{"formula": "K4NiPdS4", "sg": "C2/m, No. 12", "xc": "DFT (r2SCAN)", "calculated VBM–CBM gap [eV]": 1.03}